DFT results

rev-vdW-DF2 run on solid Ti(C16H34N2O2)(OiPr)2 (C16H34N2O2 has SMILES CN(CCN(C)CC([O-])C(C)(C)C)CC([O-])C(C)(C)C), P-1 molecular crystal with 2 formula units in the primitive unit cell (remark: this method missed its lab check on differences between like compounds; this functional's sublimation energies depend on the pseudopotentials) finished: static-lattice sublimation energy = 138.2 kJ mol⁻¹, ΔH_sub(298 K) estimated as ΔE_static − 2RT = 133.2 kJ mol⁻¹, ΔE (crystal → unrelaxed gas-phase molecules) = 143.9 kJ mol⁻¹, energy change on relaxing an isolated molecule from its crystal geometry = -5.7 kJ mol⁻¹
RPBE//rev-vdW-DF2 run on H2 coadsorbed with acac on Ru(0001) (acac preadsorbed at 2.5 nm⁻²), 1.59 nm² cell, acac: acetylacetonate (remark: the same calculation in rev-vdW-DF2 missed its lab check on clean surfaces; it may split as it lands; the clean surface's cell may differ in width) finished: change in adsorption energy relative to the clean surface (positive = weaker binding) = -0.19 eV
HSE06 run on Si vacancy near the pseudomorphic Si0.75Ge0.25/Si(001) interface, 7.5 Å into the Si from interface 1, Si coordination 4 (remark: one site in one model; this method missed its lab check; includes rebonding) finished: ε_vert(-1→-2) − E_VBM(Si0.75Ge0.25) = 0.98 eV, structural relaxation energy after vertical charging, q = -1 to q = -2 = 0.37 eV, ε_vert(-2→-1) − E_VBM(Si0.75Ge0.25) = 0.44 eV, structural relaxation energy after vertical charging, q = -2 to q = -1 = 0.18 eV, mass-weighted structural difference between the equilibrium geometries in charge states -1 and -2 = 6.0 amu^½ Å
rev-vdW-DF2 run on Si(111), with one H on each top Si atom, ordered monolayer of the alkyne C14H26 (Si-H* + R-C≡CH → Si-CH=CHR*, R = dodecyl), 3.13 molecules per nm², 2 per cell finished: number of gauche defects in the chains = 0 per cell, average number of bonds formed with the substrate = 1 per molecule, mean d(C_mol–Si_surf) = 1.87 Å
LAK on r2SCAN geometries run on a-InGaZnO4 obtained at a quenching rate of 3 K ps⁻¹, O atom (neighbours Ga at 1.92 Å (which has 4 O), Zn at 1.94 Å (4 O), Ga at 2.00 Å (4 O), Ga at 2.18 Å (5 O); 2.53 Å from the defect) at interstitial H (charge 0; as H on metal; nearest metals Zn at 1.8 Å, Zn at 2.1 Å, In at 2.6 Å, Zn at 2.8 Å and In at 3.1 Å) (remark: a learned potential made the glass; the structure isn't a minimum in HSE06; this form is never the stable one in HSE06) finished: s-projected atomic spin population (PAW sphere) = 0.003 electrons, p component of the local spin magnetization in the PAW sphere = 0.051 electrons
r2SCAN+rVV10//rev-vdW-DF2 run on SiHI2* decomposition to SiHI* + I* on the Si termination of C49-TiSi2(021) in the a < c < b cell setting (remark: the same calculation in rev-vdW-DF2 missed its lab check; the surface itself rearranges; the saddle has no imaginary mode on a rigid slab) finished: forward barrier Ea,fwd, referenced to the adsorbed reactant = 0.06 eV
ωB97X-D3(BJ) run on transition state of the gas-phase protolysis Ir(EtCp)(cod) + CH3OH → Ir(CH3O)(cod) + EtCpH, singlet path; EtCpH: 1-ethylcyclopentadiene, cod: 1,5-cyclooctadiene finished: H-C distance (forming bond) = 1.27 Å, Mayer bond order of the incipient H···C bond = 0.61
HSE06 run on interstitial H in amorphous In-Zn oxide (In:Zn = 2:1), Fermi level at the conduction band minimum, against ½H2 (remark: a learned potential made the glass; not checked against measurements) finished: σEf at the most stable site, over samples, q = +1 = 0.20 eV, SD over samples of E_f at the most stable site (q = -1, hydride only at q = -1) = 0.19 eV